First-principles data

gaseous AlCl3(NH3), name: amminetrichloroaluminium / binary-encounter-Bethe (BEB) theory on G0W0 levels//ωB97X-D3(BJ) (remark: not checked against measurements) / electron energy at the peak of the ionization cross section: 68 eV
reaction NiCl2* + SiI3* → NiCl* + SiClI3* on Ni/Si-terminated NiSi(010) (axes b < a < c) / optB88-vdW//rev-vdW-DF2 (remark: the same calculation in rev-vdW-DF2 missed its lab check; an adsorbate has partly split; a reactant or product has no intact minimum; further bonds break past the saddle) / activation barrier from the separately adsorbed reactants: 0.23 eV
sellaite (magnesium difluoride), vanadium on the Mg site / r2SCAN with HSE06 band edges (remark: this method missed its lab check on levels) / zero phonon line (hole capture at charge 0): 4.96 eV / relaxation energy (hole capture at charge 0): 1.72 eV / mean phonon energy (hole capture at charge 0): 62 meV / lower bound on the Huang Rhys factor (hole capture at charge 0): 27.7 / classical barrier to nonradiative capture (hole capture at charge 0): 1.54 eV / emission width at 300 K (hole capture at charge 0): 0.84 eV
wz-AlN:Sr,Ti with 4.17% Sr and 4.17% Ti as percentages of all cation sites, zero stress, one Al$_{44}$Sr$_{2}$Ti$_{2}$N$_{48}$ SQS supercell, coherent switching path through the planar layered-hexagonal structure / DFT (PBEsol) (remark: the same calculation in r2SCAN+rVV10 missed its lab check; real films switch at far lower fields) / intrinsic coercive field from the path's steepest slope (forward): 25.6 MV/cm / intrinsic coercive field from the path's steepest slope (backward): 26.1 MV/cm
Ta at the Σ13 (510)[001] symmetric tilt grain boundary in fcc Cu, one solute atom per 0.98 nm² / RPBE (remark: only its sign in r2SCAN was checked against measurements) / Rice-Wang change in the work of separation per solute atom (negative if embrittling) (solute left where the cleavage finds it): 1.63 eV
ScAl7N8 [Cm], Pt on Sc's site, an ordered alloy / DD-RSH-CAM / distance from the Pt atom to its nearest neighbour, N (charge 0): 2.07 Å / displacement of the Pt atom from the lattice site (charge 0): 0.09 Å / distance from the Pt atom to its nearest neighbour, N (charge -1): 2.11 Å / displacement of the Pt atom from the lattice site (charge -1): 0.33 Å / distance from the Pt atom to its nearest neighbour, N (charge -2): 2.08 Å / displacement of the Pt atom from the lattice site (charge -2): 0.51 Å
hydroxylated α-cristobalite SiO$_{2}$(101) (single silanols, 4.9 OH/nm²), reaction La-O-H* + LaCp3 → La-O-La(C5H5)2* + CpH (next cycle's ligand exchange; following O-H* + LaCp3 → O-La(C5H5)2* + CpH and then O-La(C5H5)2* + H2O → O-La(C5H5)(OH)* + CpH and then O-La(C5H5)(OH)* + H2O → O-La(OH)2* + CpH; the grafted La is bonded to two O and two OH of the surface), lateral cell size 1.63 nm² / transition-state theory on RPBE//r2SCAN+rVV10 (remark: r2SCAN+rVV10 missed its lab check on barriers; a higher saddle may lie on the way; the reference surface relaxed to a lower form; the starting fragment isn't quite the equation's) / log10 of the rate constant of crossing the barrier in s⁻¹ (from the adsorbed state, 100 °C): -0.4 / log10 of the rate constant of crossing the barrier in s⁻¹ (from the adsorbed state, 200 °C): 2.5 / log10 of the rate constant of crossing the barrier in s⁻¹ (from the adsorbed state, 300 °C): 4.3 / log10 of the rate constant of crossing the barrier in s⁻¹ (from the adsorbed state, 400 °C): 5.6
activated complex in the gas-phase abstraction reaction of Ga(C$_{2}$H$_{5}$)$_{3}$ with atomic oxygen that yields Ga(C$_{2}$H$_{4}$)(C$_{2}$H$_{5}$)$_{2}$ and OH, triplet channel / ωB97X-D3(BJ) / magnitude of the imaginary frequency: 1614 cm-1 / Ga-O distance (additional bond between the two reactants): 1.84 Å / Ga-O Mayer bond order (additional bond between the two reactants): 1.03 / total Hirshfeld charge on the first reactant's atoms: 0.37 e / net spin population on the first reactant's atoms: 1.39
Ru(chd) adsorbed on Ru/Si-terminated CsCl-type RuSi(110) precovered with 14.4 Si per nm², 0.97 nm² cell, chd: 1,3-cyclohexadiene / optB88-vdW//rev-vdW-DF2 (remark: the same calculation in rev-vdW-DF2 missed its lab check on clean surfaces; the surface itself rearranges) / formation energy (against Ru(s), CH4(g) and H2(g)): 4.61 eV / change in adsorption energy from the clean surface (positive if weaker): -1.16 eV
cubic CoSi$_{2}$ (cobalt disilicide) [Fm$\bar{3}$m], vacancy-mediated migration of Ir, substituting for Co, as a complex with a vacant Co site / r2SCAN meta-GGA (remark: this method missed its lab check; an upper bound) / activation energy of diffusion at a fixed vacancy concentration: 2.43 eV
hydroxylated (0001) surface of α-Al$_{2}$O$_{3}$ at a bridging OH coverage of 15.3 nm⁻², band of the bend of OH bonded to Hf (one mode per cell) at the reacting site after the step O-H* + O-Hf(OH)3* → (O)2Hf(OH)2* + H2O (earlier: HfCl4 binds at O-H and loses Cl as HCl, then H2O replaces the grafted group's Cl with OH, releasing HCl (three times)), A$_{cell}$ = 1.4 nm² / rev-vdW-DF2 (remark: such values missed their lab check in r2SCAN+rVV10; the product may have lower forms) / harmonic wavenumber: 454 cm-1
Zr4Al3 [P6/mmm], randomly placed Al vacancies, 6.2 per 100 lattice sites, or 14% of the Al sites, atoms at rest, averaged over directions / LDA + Kubo-Greenwood on PBEsol geometries / residual resistivity: 60.9 μΩ cm / residual resistivity per defect concentration: 9.8 μΩ cm per % of sites
a-Ga-Zn-O (cation ratio Ga:Zn = 5:1), Ga atom (bonded to 4 O; 3.37 Å from the defect) at interstitial H (charge -1; as H on metal; nearest metals Ga at 1.6 Å, Zn at 2.2 Å, Zn at 2.8 Å, Ga at 2.9 Å and Ga at 3.0 Å) / r2SCAN meta-GGA (remark: not checked against measurements; a learned potential made the glass; usually not the lowest form at this charge; without the cell's charged background, about 0.2 eV higher per unit of positive charge; with the core hole its sign may differ) / initial-state Ga 1s binding-energy shift (relative to its element's mean in the defect-free film): 0.15 eV / initial-state Ga 1s binding-energy shift (relative to the same atom without the defect): 0.17 eV
GaP [F-43m], Si on P's site at the P core of the 90° Shockley partial, Burgers vector 1/6⟨112⟩, line along ⟨110⟩, glide plane (111), core structure: glide set, with the double-period reconstruction, one defect per 15.4 Å of line / HSE06 on r2SCAN geometries (remark: not checked against measurements) / most stable charge state (at the core, Fermi level at mid-gap): -1 e / most stable charge state (in the bulk, Fermi level at mid-gap): -1 e / transition level above the bulk valence band (0/-1, in the bulk): 0.14 eV
β-Ga2O3 [C2/m], N on O's site next to a vacancy of Ga, on the Ga site with 4 O neighbours at a mean 1.84 Å and the O site with 3 Ga neighbours at a mean 1.87 Å, net spin 1 μB at charge -1 and 0 μB at charge -2, in a metastable form at charge -2 / DD-r2SCAN (remark: one charge is never the lowest (negative U); the host also self-traps holes; such values missed their lab check) / emission width at 0 K (hole capture at charge -2): 0.53 eV
gas-phase reaction Ta(CH$_{3}$)$_{3}$ClI + HI → Ta(CH$_{3}$)$_{3}$I$_{2}$ + HCl / transition-state theory with Eckart tunneling on r2SCAN-D4//ωB97X-D3(BJ) (remark: the same calculation in ωB97M-V missed its lab check on rates) / log10 of the rate constant in cm³ molecule⁻¹ s⁻¹ (100 °C, high-pressure limit): -21.9 / log10 of the rate constant in cm³ molecule⁻¹ s⁻¹ (200 °C, high-pressure limit): -20.2 / log10 of the rate constant in cm³ molecule⁻¹ s⁻¹ (300 °C, high-pressure limit): -19.1 / log10 of the rate constant in cm³ molecule⁻¹ s⁻¹ (400 °C, high-pressure limit): -18.2